Calculated properties

Crystal; Space group; Theory; Mixing energy relative to AlAs and AlP in the P63mc structure [meV atom⁻¹]
Al2AsP; #26; SevenNet-l3i5 (machine-learned potential); -0.912